DFT results

LDA gives ScP (space group P63/mmc, hexagonal) a Hill-averaged shear modulus GH of 20.67 GPa and a VRH-averaged elastic modulus E of 57.33 GPa.